{"compound": "cubic zinc monosulfide", "system": "Na(Zn)–Hᵢ, charge state 0, C_3v symmetry", "method": "HSE06 at r2SCAN's lattice", "H–S bond length at the defect (64-site supercell, single k-point) [angstrom]": 1.346, "average Na–S bond length (3 bonds of the defect Na, 64-site supercell, single k-point) [angstrom]": 2.517}
{"compound": "2H-moly disulfide", "space_group": "P6₃/mmc", "system": "Nb(Mo)–Hᵢ, 2H phase, experimental lattice parameters, 0 charge state, Cs symmetry", "method": "r²SCAN", "remark": "the structure may be metastable in r2SCAN", "d(H–S) at the defect [angstrom]": 1.359, "total spin magnetic moment [μB]": 0}